DFT (r2SCAN) predicts that TlYZnS3 (space group Cmcm) has an E_f of -1.44 eV atom⁻¹.
DFT-PBEsol predicts that CsPt₃S₄ (space group P6/mmm) has a magnetic moment per atom of 0.00 μB per atom.
DFT (r2SCAN) gives Ca₆Cu₂₂Cd (space group Fm3̄m) an E_f of -0.10 eV atom⁻¹.
hybrid DFT (HSE06) predicts that Sr₇Ru₁₂O₃₆(O₂)₂ (space group P1) has a calculated direct band gap of 1.85 eV.